DFT results

When Rh(hfac)(CO)2 adsorbed on Rh(111) precovered with 4.5 C2H5 per nm² (1.57 nm² cell, hfac: hexafluoroacetylacetonate) is calculated with rev-vdW-DF2, the maximum C–F bond distance in the adsorbate is 1.36 Å.

When Ir(hfac)(CO)2 adsorbed on Ir(111) precovered with 15.5 Zn per nm² (1.61 nm² cell, hfac: hexafluoroacetylacetonate) is calculated with rev-vdW-DF2, the maximum C–F bond distance in the adsorbate is 1.37 Å.